HSE06 run on Sc2ZrTaNi8Ga4 [Imm2] finished: computed band gap = 0.00 eV
r2SCAN run on Fe2Co3Pt3 [Pmmm, No. 47] finished: unit-cell edge length a = 3.638 angstrom, b = 3.782 angstrom, c = 7.604 angstrom
HSE06 run on TiNb5 [Cmmm, No. 65], (100) face, 9.2 Å slab finished: near-Fermi-level density of states (DOS, window half-width ≈ 0.2 eV) = 1.038 states/eV per atom
PBEsol run on Zr4CoIrPt2Cu4Al4 [I-42m, No. 121] finished: volume per atom = 15.2 A^3/atom
r2SCAN run on LaScTiIr2 [I-4m2], (100) surface, 8.5 Å film finished: surface energy per unit area = 1.41 J m⁻²
r2SCAN+SOC run on Ta7Mo [P4/mmm, No. 123], Re_Mo center, on 1 of 4 sublattice sites finished: near-Fermi-level density of states (DOS, window half-width ≈ 0.4 eV) = 1.146 states/eV per atom
PBEsol run on MgInAl [P4/nmm, No. 129], (100) face, 9.3 Å slab finished: surface energy per unit area = 0.70 J m⁻²
HSE06 run on NbCr2SeS5 [Cm, No. 8] finished: maximum local spin moment = 2.987 μ_B
PBEsol run on CoNiSi [Pnma, No. 62] finished: volume per atom = 10.4 A^3/atom
r2SCAN+rVV10 run on V5MoSi2 [P-4m2, No. 115], Ti_V center (site 1 of 2), on 1 of 20 sublattice sites finished: near-Fermi-level density of states (DOS, window half-width ≈ 0.4 eV) = 1.017 states/eV per atom
TASK run on V2MoTe6 [C2/m, No. 12], nanosheet, layer number N = 1 finished: computed band gap = 0.00 eV
LDA run on K2TlInO4 [P2/m], Cd substituting for Tl, 1 in 6 finished: total magnetic moment per cell = 1 μ_B, maximum local spin moment = 0.175 μ_B
PBEsol run on GdBiO3 [Cm, No. 8], neutral V_O center (site 4 of 4), pure-element reservoirs, 30-atom supercell finished: formation energy E_f = 3.92 eV
rVV10 run on alpha-CuP2O4H4, neutral V_O center (site 2 of 2), pure-element reservoirs, 44-atom supercell finished: formation energy E_f = 3.40 eV
HSE06 run on Fe3Ga2 [R-3m, No. 166] (remark: doubtful: the cells may be in different spin or electronic states, so their differences needn't come from the stated change) finished: near-Fermi-level density of states (DOS, window half-width ≈ 0.2 eV) = 0.267 states/eV per atom, near-E_F spin polarization = -30.44 %, maximum local spin moment = 2.900 μ_B
PBEsol run on Pt4Ni3Ga [I4/mmm] finished: frequency of the lowest Γ-point optical mode (negative values denote imaginary frequencies) = 78.77 cm^-1